Computed values

We ran band alignment in G0W0 (on r2SCAN's bands) on the (1 1 0) facet of Zn3MgS4 (P-43m) and found that its ionisation energy by G0W0 is 7.53 eV and its electron affinity by G0W0 at the most stable face is 3.46 eV.